DFT results

ωB97M-V//ωB97X-D3(BJ) run on gaseous Ni(EtCp)F, name: (ethylcyclopentadienyl)fluoronickel (remark: not checked against measurements; the double hybrid and the other functionals disagree) finished: vertical electron affinity = 0.96 eV, adiabatic electron affinity = 1.20 eV, anion vertical detachment energy = 1.81 eV
r²SCAN ΔSCF run on amorphous In-Ga-O with In:Ga = 1:1, O atom (neighbours In at 2.04 Å (which has 6 O), In at 2.14 Å (5 O), In at 2.15 Å (7 O); 3.4 Å from the defect) at an O vacancy (charge 0; the missing O was bonded to 1 In and 2 Ga; nearest metals Ga at 1.4 Å, Ga at 1.6 Å, In at 2.6 Å, In at 3.8 Å and In at 3.9 Å) (remark: not checked against measurements; a learned potential made the glass) finished: core-level O 1s binding-energy shift (relative to its element's mean in the defect-free film) = -0.63 eV
ωB97M-V//ωB97X-D3(BJ) run on reaction IrBr(CO)2⁺(g) → IrBr(CO)⁺(g) + CO(g) (remark: not checked against measurements) finished: dissociation energy at 0 K = 2.14 eV
ωB97X-D3(BJ) run on gaseous GaH3(OMe2)⁻, doublet, in loosely held pieces, anion of: (dimethyl ether)trihydridogallium (remark: the ion is at best metastable) finished: Hirshfeld charge on the Ga atom = -0.27 e, Hirshfeld spin population on the Ga atom = 0.82